Computed values

crystal & space group & system & method & d$_{min}$(C-W) [Å] & C–vacancy distance (vacancy on the nearest ideal W site) [Å] \\
\hline
cubic tungsten mononitride & Pm-3m & V_W–C complex, C at a site neighboring 5 W & r²SCAN & 2.10 & 2.01 \\